Computed values

According to MACE-MPA-0 (machine-learned potential), the (110) face of Sr₂SnO₄ (strontium orthostannate) (Cmce, orthorhombic) (5.2 Å slab) has a surface energy of 1.00 J/m2.